First-principles data

Calculations on Zn3Hg3S4Se2 (P1) with DFT (PBE) (remark: doubtful: the gap is so narrow that the bands may be inverted) yield a reciprocal of the direction-averaged inverse hole effective mass of 0.120 m_0. Calculations on monoclinic ordered Mg0.6Zn0.1Cd0.3O (Pm, monoclinic) with SevenNet-0 (machine-learned potential) yield a formation enthalpy of -2.04 eV atom⁻¹. With SevenNet-l3i5 (machine-learned potential), we obtain for the (001) surface of rock-salt SnSe (Fm-3m) (17.8 Å film) a surface energy per unit area of 0.11 J/m². With DFT (PBE), we obtain for an indium atom occupying a cadmium lattice site in rhombohedral CdPtF6 (R-3, rhombohedral) (1 in 4) (remark: doubtful) a total spin moment per cell of 0.428 μB and a highest spin magnetic moment among all atomic sites of 0.068 μB. With DFT (PBEsol), we obtain for monoclinic CoNbO4 (100) (C2/m, monoclinic) (11.5 Å film) (remark: doubtful: the cells may differ in a second way, such as a distortion that only some of them made, so their differences needn't come from the stated change) an IP of 6.86 eV. Calculations on a neutral Ba vacancy in Ba3Ca (P63/mmc) (24-atom cell, Ca-rich) with DFT (PBE) yield an energy of formation of 1.05 eV. With PET-OMat-S (machine-learned potential), we obtain for hexagonal VNbN2 (P-6m2, hexagonal) an atomic volume of 9.9 A^3/atom. Calculations on the (11-20) surface of ZrTi3N4 (R-3m) (4.6 Å film) with DFT (PBE) yield a surface energy per unit area of 2.67 J/m².